First-principles data

Compound, System, Method, Remark, "Segregation energy relative to the equivalent site in bulk Al3Sc (negative if bound), most stable site [eV]"
Si on the Sc site at the Σ5 (310)[001] symmetric tilt grain boundary of L1_2 Al3Sc, 0.95 solutes per nm² of boundary, GGA-PBEsol, not checked against measurements, -1.33